| Crystal | Space group | Case | Method | Remark | Computed band-gap energy [eV] | measured |
|---|---|---|---|---|---|---|
| Zr2ZnIn | I4/mmm | - | BEEF-vdW | - | 0.00 | - |
| V2Mg2O7 | No. 12 | - | GW (G₀W₀@r2SCAN) | doubtful: the cells may differ in a second way, such as a distortion that only some of them made, so their differences needn't come from the stated change | 4.47 | - |
| SnMgLi2Se4 | No. 10 | - | SCAN0 | - | 1.45 | SnMgLi2Se4 (orthorhombic): band gap 2.62 eV |
| Sn3Si7 | No. 119 | pressurized to 1.5 GPa | HISS | doubtful | 0.22 | - |
| Al6Ga3ZrHf2 | No. 69 | pressurized to 4 GPa | r2SCAN | - | 0.00 | - |
| Pt5YAs | No. 123 | - | LDA | - | 0.00 | - |
| InNH2 | No. 160 | - | RS-DDH | - | 3.70 | - |
| Ga2O3 | Ia-3 | at 3 GPa | LDA | - | 2.69 | Ga2O3 (β, C2/m) at ambient pressure: band gap 4.8 eV (298 K) |